Calculated properties

Formula, Case, Method, Remark, Quadrupole coupling C_Q of ⁶⁷Zn [MHz], Field-gradient asymmetry η
a-InGaZnO4 model prepared by cooling at 3 K/ps, "Zn atom (neighbours O at 2.02, 2.04, 2.10 and 2.11 Å; H at 1.76 Å; nearest metal Zn at 2.77 Å; 1.76 Å from the defect) at interstitial H (charge -1; as H on metal; nearest metals Zn at 1.8 Å, In at 2.0 Å, Zn at 2.1 Å, Ga at 3.1 Å and Ga at 3.4 Å)", HSE06 on r²SCAN geometries, such values missed their lab check; a learned potential made the glass; usually not the lowest form at this charge; includes a lasting rearrangement of the glass, 21.3, 0.19